Calculated properties

two-step thermal ALD of Ru on Ru(10-11) with a (DMPD)(EtCp)Ru half-cycle followed by the H2O half-cycle, doses: 10 Pa for 2 s then 100 Pa for 10 s, with 5 s purges, dmpd: 2,4-dimethylpentadienyl by a mean-field microkinetic model on optB88-vdW//rev-vdW-DF2 (worse than guessing on published processes) (remark: this model missed its lab check; the model has no sink for the precursor's carbon, so any that stays limits growth; self-limited growth) -> net Ru gain per ALD cycle at a substrate temperature of 300 °C 0.60 atoms/nm², net Ru gain per ALD cycle at a substrate temperature of 400 °C 0.65 atoms/nm²